{"formula": "Zn(C2H5)Cl* fragmentation step giving ZnCl* + C2H5* on an Ni(111) slab", "xc": "harmonic transition-state theory on optB88-vdW//rev-vdW-DF2", "remark": "the same calculation in rev-vdW-DF2 missed its lab check on barriers; only an estimate, as no saddle converged; a reactant or product has no intact minimum", "log10(k_rev/s⁻¹) at 300 °C, per site at unit coverages": 7.5}
{"formula": "amorphous multicomponent oxide with In, Ga and Zn cations in a mole ratio of 3:2:1", "case": "O atom (bonded to 3 In and 1 Zn at 2.09 to 2.22 Å), quenched sample no. 1, free of defects", "xc": "LAK on r²SCAN geometries", "remark": "such values missed their lab check; a learned potential made the glass", "C_Q(¹⁷O) [MHz]": 3.42}